ordered Ge₀.₂₅Si₀.₇₅ in P3m1, under biaxial strain of +0.8% in the (0001) plane by DFT (PBEsol) → ε⊥ (normal to the (0001) plane) -0.268 %
3R-RhCuO₂, under biaxial strain of +0.8% in the (0001) plane by r2SCAN meta-GGA → ε⊥ (normal to the (0001) plane) -0.582 %